Calculated properties

Q: What does r2SCAN give for BaWO2F4 (P2/c, monoclinic)?
A: The electrons per atom (filled shells, Ba 5p) is 6.0, the band centre from the valence band top (filled shells, Ba 5p) is -9.52 eV, the electrons per atom (filled shells, W 5d) is 3.0, the band centre from the valence band top (filled shells, W 5d) is -3.75 eV, the electrons per atom (filled shells, O 2p) is 4.7 and the band centre from the valence band top (filled shells, O 2p) is -1.50 eV.

Task: estimate the r2SCAN result for Li2S2 (P42/mnm).
Answer: electrons per atom (filled shells, S 3p) 4.8 and band centre from the valence band top (filled shells, S 3p) -2.57 eV